First-principles data

DFT-r2SCAN run on additional Ge atom in organosilicate glass (SiCOH) with a 25% fraction of CH₂ bridging groups, charge state +1, averaged over the lowest-energy site in each cell (remark: this method missed its lab check; the glass is a bond-switching model) finished: nearest-neighbor distance of Ge = 2.13 Å